Computed values

crystal	symmetry	functional	result	observed
Al<sub>2</sub>CoO<sub>4</sub>	#227	DFT (r2SCAN)	D<sub>calc</sub> 4.43 g/cm3; formation energy with respect to competing phases -12 meV atom⁻¹; cohesive energy of the solid 6.04 eV/atom	density = 4.5 g/cm³ (spinel, X-ray density)
In<sub>2</sub>NiSe<sub>4</sub>	#164	r2SCAN+rVV10	net spin moment 0.0 μ_B/atom	-